| Compound | Space group | Theory | Remark | Energy of formation [eV per atom] |
|---|---|---|---|---|
| TiNbNi | Ima2 | PET-OMat-S (machine-learned potential) | - | -0.23 |
| Zr2Ag3PdSn2 | Pn-3m | optB88-vdW | doubtful: it includes the strain energy of another functional's geometry | -0.11 |